Computed values

[r²SCAN+rVV10] clean silicon (100) surface with p(2×2) dimer buckling, gain peak (mostly the antisymmetric C-H stretch of CH3 bonded to Si) in the infrared difference spectrum (after less before, reacting groups only, field normal to the surface, 20 cm-1 line width) of the step SiMe3Cl → SiMe3* + Cl*, computational cell 1.2 nm² in area (remark: not checked against measurements; this method's intensities are noisy on Si and Ge, and weak ones by twofold or more; the product may have lower forms): infrared intensity gained (per cell, as that of one line of the same height) = 14 km/mol